Computed values

- monoclinic Ca₆S₅Te (C2/m, monoclinic): DFT-PBEsol reciprocal of the direction-averaged inverse hole effective mass 0.477 m₀, shear modulus (VRH average) 37.64 GPa, Hill-averaged Young's modulus 92.35 GPa, ν_H 0.227, polycrystalline longitudinal sound velocity 5.884 km s⁻¹
- Mg2Zn2S3Te (P3m1): SCAN+rVV10 reciprocal of the direction-averaged inverse hole effective mass 0.440 m₀
- hexagonal CsLiTe (P-6m2, hexagonal): TASK (remark: doubtful) reciprocal of the direction-averaged inverse hole effective mass 1.028 m₀
- monoclinic C₂NaO₂ (C2/m, monoclinic): DFT-PBEsol (remark: doubtful) reciprocal of the direction-averaged inverse hole effective mass 2.764 m₀
- cubic CuLiSe (F-43m, cubic): DFT-PBEsol reciprocal of the direction-averaged inverse hole effective mass 0.222 m₀, shear modulus (VRH average) 33.68 GPa, Hill-averaged Young's modulus 86.11 GPa, elastic stiffness c11 98.27 GPa, elastic stiffness c12 48.10 GPa
- tetragonal AgF₈LuSr₂ (I4/mmm, tetragonal): MS0 (remark: doubtful) reciprocal of the direction-averaged inverse hole effective mass 8.030 m₀
- KNaLi2Be4P4 (C2/m): vdW-DF-cx reciprocal of the direction-averaged inverse hole effective mass 0.445 m₀
- tetragonal InLiMg₂S₄ (I-42m, tetragonal): TASK reciprocal of the direction-averaged inverse hole effective mass 0.814 m₀
- monoclinic CdCu₂Se₂SiTe₂ (C2, monoclinic): DFT (LDA) reciprocal of the direction-averaged inverse hole effective mass 0.136 m₀, Γ-point frequency of the computational cell's topmost phonon branch 384.9 1/cm
- orthorhombic Al₂As₂Ga₂PSb (Fmm2, orthorhombic): DFT (LDA) reciprocal of the direction-averaged inverse hole effective mass 0.171 m₀, mixing energy relative to Ga₂Al₂PAs₃ and Ga₂Al₂PSb₃ in the Fmm2 structure 8.891 meV per atom
- As4SeS3Br4 (Cm): SCAN reciprocal of the direction-averaged inverse hole effective mass 1.757 m₀
- cubic KNaTe (F-43m, cubic): AM05 (remark: doubtful) reciprocal of the direction-averaged inverse hole effective mass 1.139 m₀
- rhombohedral Al₄GaN₅ (R3m, rhombohedral): WC reciprocal of the direction-averaged inverse hole effective mass 0.691 m₀
- Sr2AuAs (R3m): DFT-PBEsol (remark: doubtful: the gap is so narrow that the bands may be inverted) reciprocal of the direction-averaged inverse hole effective mass 1.293 m₀
- triclinic Li₂S₅SeV₂ (P1, triclinic): DFT-r2SCAN (remark: doubtful) reciprocal of the direction-averaged inverse hole effective mass 1.627 m₀
- orthorhombic Al₃AsBP₃ (Pmm2, orthorhombic): optB86b-vdW (remark: doubtful) reciprocal of the direction-averaged inverse hole effective mass 0.471 m₀
- monoclinic Br₅Cs₂Rb₂Tl (C2, monoclinic): DFT (LDA) (remark: doubtful) reciprocal of the direction-averaged inverse hole effective mass 1.092 m₀
- monoclinic AgHfNbO₅ (C2/c, monoclinic): DFT (LDA) (remark: doubtful) reciprocal of the direction-averaged inverse hole effective mass 3.963 m₀
- tetragonal Ag₂AlBS₄ (I-4, tetragonal): mTASK reciprocal of the direction-averaged inverse hole effective mass 0.970 m₀
- RbAgSi2 (P4/mmm): TASK reciprocal of the direction-averaged inverse hole effective mass 0.706 m₀
- orthorhombic Ga₂In₂P₃Sb (Cmm2, orthorhombic): DFT-HSE06 reciprocal of the direction-averaged inverse hole effective mass 0.153 m₀
- rhombohedral BaHP (R3m, rhombohedral): GLLB-SC reciprocal of the direction-averaged inverse hole effective mass 0.431 m₀
- trigonal AlGaO₆Si₂ (P31m, trigonal): DFT (LDA) reciprocal of the direction-averaged inverse hole effective mass 0.695 m₀
- In3Al4Sb7 (R3m): r²SCAN+D3(BJ)-ATM reciprocal of the direction-averaged inverse hole effective mass 0.148 m₀
- monoclinic BiK₂ScTe₄ (P2/m, monoclinic): DFT-PBEsol (remark: doubtful) reciprocal of the direction-averaged inverse hole effective mass 0.439 m₀
- monoclinic Br₃CaPZn₂ (Pm, monoclinic): optPBE-vdW (remark: doubtful: it relaxed to a cell whose proportions differ from the given one's by over 8%) reciprocal of the direction-averaged inverse hole effective mass 0.490 m₀
- triclinic Br₆InRb (P1, triclinic): DFT-r2SCAN (remark: doubtful) reciprocal of the direction-averaged inverse hole effective mass 3.040 m₀
- rhombohedral H₄I₃NSn (R3, rhombohedral): GAM reciprocal of the direction-averaged inverse hole effective mass 0.870 m₀, shear modulus (VRH average) 2.40 GPa, Hill-averaged Young's modulus 6.60 GPa, elastic stiffness c11 15.21 GPa, elastic stiffness c12 8.99 GPa
- orthorhombic Ra₃SrTe₄ (Cmmm, orthorhombic): mBJ reciprocal of the direction-averaged inverse hole effective mass 0.505 m₀
- monoclinic BrHIRb (Pm, monoclinic): MS0 (remark: doubtful) reciprocal of the direction-averaged inverse hole effective mass 1.026 m₀
- hexagonal lanthanum lutetium oxide (P6₃/mmc, hexagonal): DFT-PBEsol reciprocal of the direction-averaged inverse hole effective mass 2.602 m₀, shear modulus (VRH average) 60.06 GPa, Hill-averaged Young's modulus 157.6 GPa, elastic stiffness c11 229.0 GPa, elastic stiffness c12 122.8 GPa
- Mg4Sn3GeN8 (P1): DFT-r2SCAN reciprocal of the direction-averaged inverse hole effective mass 0.532 m₀, Γ-point frequency of the computational cell's topmost phonon branch 711.2 1/cm, mixing energy relative to MgGeN₂ and MgSnN₂ in the Pna21 structure 9.768 meV per atom